Simulation summary

[HSE06] α-Al2O3, Cl(O)–V(O), charge 0, spin 1/2, about C1 symmetry, nucleus: Cl with 4 Al at 2.17 to 2.33 Å, part of the defect, 2.27 Å from the atom with the most spin (remark: the isotropic part lacks core polarization; in a test radical the isotropic part was over 25% off the all-electron value): chlorine-35 hyperfine interaction principal value closest to zero = 15.0 MHz, principal component of A(³⁵Cl) with the second-largest magnitude = 15.2 MHz, ³⁵Cl A-tensor eigenvalue with the largest absolute value = 18.0 MHz